sodium barium tantalum oxide NaBa2Ta3O9 in P-3m1, No. 164, neutral missing oxygen atom (5-fold site), 30-atom cell | hybrid DFT (HSE06) | electronic density of states near the Fermi level (within about 0.4 eV) 0.220 states/eV per atom
vanadium telluride V3Te2 in I4/mmm, No. 139 | r2SCAN+D3(BJ) | electronic density of states near the Fermi level (within about 0.4 eV) 0.668 states/eV per atom
CuPd5AuSn intermetallic in Amm2, No. 38 | mBEEF | electronic density of states near the Fermi level (within about 0.4 eV) 0.467 states/eV per atom
copper aluminum telluride Cu3AlTe4 in I-42m, No. 121 | optB88-vdW | electronic density of states near the Fermi level (within about 0.4 eV) 0.566 states/eV per atom
CaYAgCu intermetallic in F-43m, No. 216 | mBEEF | electronic density of states near the Fermi level (within about 0.4 eV) 0.683 states/eV per atom
NpPd3 intermetallic in P6_3/mmc, No. 194 | r2SCAN+SOC | electronic density of states near the Fermi level (within about 0.4 eV) 1.576 states/eV per atom | largest atomic spin magnetic moment 3.309 Bohr magnetons | magnitude of the largest atomic orbital magnetic moment 4.125 Bohr magnetons; vs lab value: NpPd3 (AuCu3 type, Pm-3m): ordered moment = 2 μB (for Np, neutron diffraction or Mössbauer)
Ca2Mg5Y intermetallic in I4/mmm, No. 139, neutral interstitial calcium, 32-atom cell | DFT (r2SCAN) | electronic density of states near the Fermi level (within about 0.4 eV) 0.641 states/eV per atom
GeSiCSn in Pmc2_1, No. 26, antimony at the tin position, 1 in 8 | hybrid DFT (HSE06) | electronic density of states near the Fermi level (within about 0.4 eV) 0.098 states/eV per atom
Ni2ZrGe2 in I4/mmm, Al substituting for Ge, 1 in 10 | HSE12s | electronic density of states near the Fermi level (within about 0.4 eV) 0.408 states/eV per atom
Ta3TiMo2Pt2 in I4mm | DFT (r2SCAN) | electronic density of states near the Fermi level (within about 0.4 eV) 0.716 states/eV per atom
HfTa2N in P4/nmm | DFT (r2SCAN) | electronic density of states near the Fermi level (within about 0.4 eV) 0.635 states/eV per atom
AlB2-type manganese diboride in P6/mmm, No. 191, zinc at the manganese position, 1 in 8 | rVV10 | electronic density of states near the Fermi level (within about 0.4 eV) 0.310 states/eV per atom | spin polarization ratio near the Fermi energy 13.67 % | cell spin magnetic moment 3.768 Bohr magnetons | largest atomic spin magnetic moment 2.628 Bohr magnetons